CoScTe (F-43m) by PBEsol → incompressibility 125 GPa
PbBi2Se4 (R-3m), non-spin-polarized by r2SCAN+rVV10 → incompressibility 37 GPa
ScTiPd6 (Fm-3m) by r2SCAN → incompressibility 179 GPa
InGeAsS (P3m1) by r2SCAN+rVV10 → incompressibility 33 GPa
La2Np3O8Se (P-3m1) by r2SCAN+U → incompressibility 150 GPa
Al3NbO6 (P6_3/mmc) by r2SCAN+rVV10 → incompressibility 245 GPa
Nb5Se4 (I4/m) by r2SCAN → incompressibility 122 GPa
MgPd3O7 (R-3) by r2SCAN → incompressibility 96 GPa
AlSb (Cm) by r2SCAN+rVV10 → incompressibility 50 GPa [measured: AlSb (zincblende, F-43m): bulk modulus 58.2 GPa]
ordered Sn0.5Ge0.5S (Cmcm) by r2SCAN+rVV10 → incompressibility 32 GPa
LaTi(BO3)2 (P2_1/m) by r2SCAN+U → incompressibility 149 GPa
L12 VRh3 by r2SCAN → incompressibility 280 GPa